Q: What does r2SCAN ΔSCF on r2SCAN+rVV10 geometries give for a Si atom (in C4H11OSi; bonded to O and 2 C, and to O of the surface) of the adsorbed product of the step O-H* + SiMe3(OEt) → O-SiMe2(OEt)* + CH4 on (101)-oriented α-cristobalite SiO2 with a single-silanol surface concentration of 4.9 × 10¹⁴ cm⁻² (surface coverage 0.61 nm⁻²) (remark: not checked against measurements; the product may have lower forms)?
A: The core-level Si 2p3/2 binding-energy shift (relative to Si bonded to O and 3 C in gaseous SiMe3(OEt)) is 1.36 eV, the initial-state part of the Si 2p3/2 shift (relative to Si bonded to O and 3 C in gaseous SiMe3(OEt)) is 1.80 eV and the final-state (screening) part of the Si 2p3/2 shift (relative to Si bonded to O and 3 C in gaseous SiMe3(OEt)) is -0.44 eV.

Q: What does r2SCAN ΔSCF on r2SCAN+rVV10 geometries give for a Si atom (in C3H9Si; bonded to 3 C, and to N of the surface) of reacted SiHMe3 (split into C3H9Si (on N) and H (on Ta)) on bare cubic TaN(100), distorted (coverage 0.65 per nm²) (remark: not checked against measurements; the thin slab distorts; the surface is metastable, as it has a lower form; the slab is probably too thin, so it may be 0.4 eV off; other products may be lower)?
A: The core-level Si 2p3/2 binding-energy shift (relative to Si bonded to H and 3 C in gaseous SiHMe3, after adding the adsorbate-free surface's work function) is -1.31 eV, the initial-state part of the Si 2p3/2 shift (relative to Si bonded to H and 3 C in gaseous SiHMe3, after adding the adsorbate-free surface's work function) is 0.84 eV and the final-state (screening) part of the Si 2p3/2 shift (relative to Si bonded to H and 3 C in gaseous SiHMe3, after adding the adsorbate-free surface's work function) is -2.15 eV.

Task: estimate the r2SCAN ΔSCF on r2SCAN+rVV10 geometries result for a Si atom (bonded to N and 3 C) of intact adsorbed SiMe3(NMe2) on adsorbate-free W (110) facet (surface coverage 0.88 nm⁻²) (remark: not checked against measurements).
Answer: core-level Si 2p3/2 binding-energy shift (relative to Si bonded to N and 3 C in gaseous SiMe3(NMe2), after adding the adsorbate-free surface's work function) 0.37 eV, initial-state part of the Si 2p3/2 shift (relative to Si bonded to N and 3 C in gaseous SiMe3(NMe2), after adding the adsorbate-free surface's work function) 2.22 eV and final-state (screening) part of the Si 2p3/2 shift (relative to Si bonded to N and 3 C in gaseous SiMe3(NMe2), after adding the adsorbate-free surface's work function) -1.85 eV

Task: estimate the PBEsol ΔSCF on r2SCAN+rVV10 geometries result for a Si atom (bonded to 3 H and N, and to N of the surface) of intact adsorbed trisilylamine on bare, unpassivated (100) TiN (surface coverage 0.86 nm⁻²) (remark: not checked against measurements; at best metastable, as a reacted form is lower).
Answer: Si 2p3/2 CLS (reference: Si bonded to 3 H and N in SiH3(NSi2H6) gas, WF of the adsorbate-free surface added) -2.58 eV

Q: What does RPBE ΔSCF on r2SCAN+rVV10 geometries give for a Si atom (in C3H9Si; bonded to 3 C, and to Pt of the surface) of the adsorbed product of the step SiMe3(NMe2) → SiMe3* + NMe2* on adsorbate-free Pt (111) facet (surface coverage 0.94 nm⁻²) (remark: not checked against measurements; the program warned about the relaxation's electronic state; the product may have lower forms)?
A: The core-level Si 2p3/2 binding-energy shift (relative to Si bonded to N and 3 C in gaseous SiMe3(NMe2), after adding the adsorbate-free surface's work function) is -1.02 eV.

Task: estimate the HSE06 ΔSCF on r2SCAN+rVV10 geometries result for a Si atom (bonded to N and 3 C; one of 2 alike) of intact adsorbed SiMe3(NHSiMe3) on bare Si(100), with buckled dimers (p(2×2)) (coverage 0.85 per nm²) (remark: not checked against measurements; at best metastable, as a reacted form is lower).
Answer: core-level Si 2p3/2 binding-energy shift (relative to Si bonded to N and 3 C in gaseous SiMe3(NHSiMe3)) 0.76 eV

Q: What does RPBE ΔSCF on r2SCAN+rVV10 geometries give for a Si atom (in C6H18N3Si; bonded to 3 N, and to Co of the surface) of reacted SiH(NMe2)3 (split into C6H18N3Si (on Co and Si) and H (on Co)) on bare CoSi2(111) slab whose topmost trilayer is Si–Co–Si (surface coverage 0.91 nm⁻²) (remark: not checked against measurements; other products may be lower)?
A: The core-level Si 2p3/2 binding-energy shift (relative to Si bonded to H and 3 N in gaseous SiH(NMe2)3, after adding the adsorbate-free surface's work function) is 0.31 eV.

Q: What does HSE06 ΔSCF on r2SCAN+rVV10 geometries give for a Si atom (in H9NSi3; bonded to 3 H and N) of reacted trisilylamine (rearranged) on bare, unpassivated (100) MgO (surface coverage 0.71 nm⁻²) (remark: not checked against measurements; other products may be lower)?
A: The Si 2p3/2 core-level shift (CLS) referenced to Si coordinated by 3 H and N in gas-phase SiH3(NSi2H6) is -2.07 eV.

Task: estimate the PBEsol ΔSCF on r2SCAN+rVV10 geometries result for a Si atom (bonded to 3 H and N; one of 2 alike) of intact adsorbed trisilylamine on bare C54-TiSi2(001) (coverage 0.64 per nm²) (remark: not checked against measurements; the thin slab distorts; the surface is metastable, as it has a lower form; at best metastable, as a reacted form is lower; a bond of the surface opens).
Answer: Si 2p3/2 CLS (reference: Si bonded to 3 H and N in SiH3(NSi2H6) gas, WF of the adsorbate-free surface added) -1.93 eV

Task: estimate the HSE06 ΔSCF on r2SCAN+rVV10 geometries result for a Si atom (bonded to H and 3 N, and to O of the surface) of intact adsorbed SiH(NMe2)3 on OH-terminated amorphous InGaZnO4 (6.9 OH nm⁻²) (surface coverage 0.86 nm⁻²) (remark: not checked against measurements; one small patch, and a learned potential made the glass; the surface is metastable, as it has a lower form; at best metastable, as a reacted form is lower).
Answer: core-level Si 2p3/2 binding-energy shift (relative to Si bonded to H and 3 N in gaseous SiH(NMe2)3) -0.02 eV

Task: estimate the r2SCAN ΔSCF on r2SCAN+rVV10 geometries result for a Si atom (in C4H12NSi; bonded to 2 C and N, and to N of the surface) of reacted SiMe3(NMe2) (split into C4H12NSi (on Ga and N) and CH3 (on Ga)) on bare, unpassivated (10-10) GaN (surface coverage 1.01 nm⁻²) (remark: not checked against measurements; other products may be lower).
Answer: Si 2p3/2 XPS chemical shift vs. Si bonded to N and 3 C in gas-phase DMATMS 0.55 eV, initial-state part of the Si 2p3/2 shift (relative to Si bonded to N and 3 C in gaseous SiMe3(NMe2)) 1.96 eV and final-state (screening) part of the Si 2p3/2 shift (relative to Si bonded to N and 3 C in gaseous SiMe3(NMe2)) -1.41 eV

Q: What does PBEsol ΔSCF on r2SCAN+rVV10 geometries give for a Si atom (bonded to N and 3 C; one of 2 alike) of intact adsorbed SiMe3(NHSiMe3) on Ru(0001)-(2×2) with 0.25 ML of O in hcp sites (surface coverage 0.99 nm⁻²) (remark: not checked against measurements; the hole is probably overscreened in this small cell)?
A: The core-level Si 2p3/2 binding-energy shift (relative to Si bonded to N and 3 C in gaseous SiMe3(NHSiMe3), after adding the adsorbate-free surface's work function) is -0.15 eV.

Q: What does HSE06 ΔSCF on r2SCAN+rVV10 geometries give for a Si atom (bonded to 4 Cl, and to O of the surface) of intact adsorbed SiCl4 on surface-hydroxylated m-HfO2(-111) (2.3 OH_t and 2.3 OH_br per nm²) (surface coverage 0.76 nm⁻²) (remark: not checked against measurements; at best metastable, as a reacted form is lower)?
A: The Si 2p3/2 CLS relative to Si coordinated to 4 Cl in an isolated SiCl4 molecule is -1.30 eV.

Q: What does r2SCAN ΔSCF on r2SCAN+rVV10 geometries give for a Si atom (bonded to 3 Cl and Si; one of 2 alike) of intact adsorbed Si2Cl6 on bare Rh(111) (coverage 1.01 per nm²) (remark: not checked against measurements; at best metastable, as a reacted form is lower)?
A: The chemical shift of the silicon 2p3/2 binding energy relative to Si with 3 Cl and one Si as neighbours in Si2Cl6 vapour after adding the work function of the surface without adsorbate is -1.64 eV, the initial-state part of the Si 2p3/2 XPS chemical shift relative to silicon with 3 Cl and one Si as bonded neighbors in Si2Cl6 vapor (work function of the surface before adsorption added) is 1.07 eV and the Si 2p3/2 final-state shift vs. Si bonded to 3 Cl and one Si in gas-phase Si2Cl6 after addition of the adsorbate-free substrate's work function is -2.71 eV.

Q: What does HSE06 ΔSCF on r2SCAN+rVV10 geometries give for a Si atom (bonded to N and 3 C) of intact adsorbed trimethyl(pyrrolidino)silane on OH-terminated amorphous Al2O3 (7.2 OH nm⁻²) (surface coverage 0.90 nm⁻²) (remark: not checked against measurements; one small patch, and a learned potential made the glass; the surface is metastable, as it has a lower form; a bond of the surface opens)?
A: The core-level Si 2p3/2 binding-energy shift (relative to Si bonded to N and 3 C in gaseous SiMe3(NC4H8)) is 0.76 eV.

Task: estimate the PBEsol ΔSCF on r2SCAN+rVV10 geometries result for a Si atom (in F2Si; bonded to 2 F, and to N and Si of the surface) of reacted SiF2 (turned into F2H2NSi (with NH2 from the slab, on Si)) on β-Si3N4(0001) with 6.0 NH2 and 6.0 NH per nm² (coverage 0.67 per nm²) (remark: not checked against measurements; other products may be lower).
Answer: Si 2p3/2 CLS relative to Si coordinated to 2 F in an isolated SiF2 molecule -4.36 eV